Simulation summary

With r2SCAN-D4//PBE0-D3(BJ), we obtain for the gas-phase reaction BiH2(NHtBu) → BiH2(NH2) + Me2C=CH2 (remark: not checked against measurements) an enthalpy of activation, ΔH‡, at T = 298 K for one step of 221.3 kJ/mol.

Calculations on the gas-phase reaction Hf(NMe2)4 + H2S → Hf(NMe2)3(SH) + HNMe2 with PBE0-D3(BJ) (remark: not checked against measurements; the reactants first form a complex; the barrier from the reactants' complex may be much higher) yield a one-step activation enthalpy at 298 K relative to the separated reactants of -12.5 kJ/mol and a ΔS^‡ of the elementary step at 298 K and 1 bar, vs. separated reactants of -162 J/(mol K).

Calculations on the gas-phase reaction CH3CH(OH)CH2NCH2 → CH2CHCH2NCH2 + H2O with ωB97M(2)//PBE0-D3(BJ) (remark: the same calculation in ωB97M-V missed its lab check on main-group barriers) yield a ΔH‡ at 298 K for one step of 275.7 kJ/mol.

Calculations on the gas-phase reaction WF6 + Si(OH)(CH3)(OSiH3)2 → W(OSi(CH3)(OSiH3)2)F5 + HF (second reactant: a molecular model of a silanol beside a methyl; surface modeled: a low-k organosilicate) with PBE0-D3(BJ)//ωB97X-D3(BJ) (remark: not checked against measurements) yield a singlet TS enthalpy relative to isolated reactants (T = 298 K) of 46.9 kJ/mol.

With PBE0-D3(BJ)//ωB97X-D3(BJ), we obtain for the gas-phase reaction Hf(CH3O)3Cp + cyclo[OSiH2OSiH2OSiH2] → Hf(OSiH2OSiH2OSiH2OCH3)(CH3O)2Cp (second reactant: a molecular model of a siloxane ring of three Si; surface modeled: silica) (remark: not checked against measurements) a singlet TS enthalpy relative to isolated reactants (T = 298 K) of -35.2 kJ/mol.

Calculations on the gas-phase reaction SiCl3N(CH3)2 → CH3NCH2 + SiHCl3 with PBE0-D3(BJ) (remark: the same calculation in ωB97M-V missed its lab check on main-group barriers) yield a ΔH‡ at 298 K for one step of 308.9 kJ/mol and a S(TS) − S(reactants) at 298 K and 1 bar, single step of -2 J/(mol K).

Calculations on the gas-phase reaction Cu(Me-amd)2 + H2O → Cu(OH)(Me-amd) + HMe-amd (Me-amd: N,N'-dimethylacetamidinato) with r2SCAN-D4//PBE0-D3(BJ) (remark: not checked against measurements; the saddle lies below the separated products; the reactants first form a complex; the barrier from the reactants' complex may be much higher) yield a one-step activation enthalpy at 298 K relative to the separated reactants of -13.2 kJ/mol.

With PBE0-D3(BJ)//ωB97X-D3(BJ), we obtain for the gas-phase silylation reaction ZrF4 + SiH4 → Zr(SiH3)F3 + HF (remark: not checked against measurements; the saddle lies below the separated products) a singlet TS enthalpy relative to isolated reactants (T = 298 K) of 183.8 kJ/mol.

Calculations on the gas-phase reaction SiCl3OCH(CH3)2 → CH3CHCH2 + SiCl3OH with CCSD(T)//PBE0-D3(BJ) (remark: the same calculation in ωB97M-V missed its lab check on main-group barriers) yield a ΔH‡ at 298 K for one step of 229.9 kJ/mol.

With r2SCAN-D4//PBE0-D3(BJ), we obtain for the gas-phase reaction PH2(vinyl) → PH + C2H4 (remark: not checked against measurements; the saddle lies below the separated products; the products need a change of spin) an enthalpy of activation, ΔH‡, at T = 298 K for one step of 184.0 kJ/mol.

Calculations on the gas-phase reaction Fe(iPr-amd)2 + NH3 → Fe(NH2)(iPr-amd) + HiPr-amd (iPr-amd: N,N'-diisopropylacetamidinato) with ωB97M(2)//PBE0-D3(BJ) (remark: not checked against measurements; the saddle lies below the separated products; the reactants first form a complex; the barrier from the reactants' complex may be much higher) yield a one-step activation enthalpy at 298 K relative to the separated reactants of -8.0 kJ/mol.

With ωB97M-V//ωB97X-D3(BJ), we obtain for the homogeneous gas reaction Ga(CH3)3 + H → Ga(CH2)(CH3)2 + H2 (abstraction by H) (remark: this method missed its lab check on activation energies) a 298 K activation enthalpy for the doublet channel measured from the separated-reactant asymptote of 31.5 kJ/mol.